DFT results

compound; space group; case; functional; electrons' deformation potential [eV]
monoclinic Sn3GeSe4; Pm, monoclinic; temperature: 900, bands: hse06, carriers: electrons, doping: 19; strained cells' levels (r²SCAN, without spin-orbit coupling); 2.1
monoclinic CsCu2NbTe4; C2, monoclinic; temperature: 300, bands: hse06, carriers: electrons, doping: 19; strained cells' levels (r²SCAN, without spin-orbit coupling); 0.5